Simulation summary

MgZnSiAl2 (I4mm), on the lattice of MgZnGaAl2 by HSEsol -> DOS near EF (about ±0.2 eV) 0.347 states/eV per atom